Calculated properties

When the iron cobalt boride FeCoB₂ (space group I4̄m2) is calculated with DFT-r2SCAN, the net magnetization is 0.5 μB per atom.

We ran DFT-PBE on Mn3Co2Ni (space group P4/mmm) and found that its net magnetization is 2.1 μB per atom.